First-principles data

triclinic C17H13NO3 in P-1 by r2SCAN+rVV10 shifted to the HSE06 gap -> n (λ = 589 nm, E at 48° to c) 1.55, index of refraction at 589 nm along a principal axis tilted 35° from a 2.07, refractive index at 589 nm for light polarized in a second direction, also 48° from c 3.19
tetragonal TiAg2K2S4 in P42/mcm by r2SCAN+rVV10 shifted to the HSE06 gap -> ordinary refractive index at 589 nm 2.41, c-axis refractive index at 589 nm 2.36
tetragonal CuAt in I4/m by r2SCAN+rVV10 shifted to the HSE06 gap -> ordinary refractive index at 589 nm 2.83, c-axis refractive index at 589 nm 2.65
triclinic ordered PbZr0.8Ti0.2O3 in P1 by r2SCAN shifted to the HSE06 gap -> 589 nm refractive index along an indicatrix axis inclined at 28° to b 2.37, index of refraction at 589 nm along a principal axis tilted 44° from a 2.42, n (λ = 589 nm, E at 44° to c) 2.43
monoclinic AlGa2LaS6 in C2/c by r2SCAN shifted to the HSE06 gap -> refractive index n along [010] at λ = 589 nm 2.41, index of refraction at 589 nm along a principal axis tilted 12° from a 2.43, n (λ = 589 nm, E at 13° to c) 2.51
orthorhombic C8H17Cl4N3O4Sn in Ima2 by r2SCAN+rVV10 shifted to the HSE06 gap -> index of refraction for a-polarized light (589 nm) 1.66, refractive index n along [010] at λ = 589 nm 1.65, c-axis refractive index at 589 nm 1.66
rhombohedral Rh3MnK3S8 in R-3m by r2SCAN shifted to the HSE06 gap -> ordinary refractive index at 589 nm 3.72, c-axis refractive index at 589 nm 2.59
monoclinic MgBa2Cl6 in P21/c by r2SCAN+rVV10 shifted to the HSE06 gap -> index of refraction at 589 nm along a principal axis tilted 26° from a 1.76, n (λ = 589 nm, E at 59° to c) 1.77, refractive index n along [010] at λ = 589 nm 1.77 [experimental value: MgBa2Cl6 (phase not stated): refractive index = 1.726 (at 589 nm, greatest principal value)]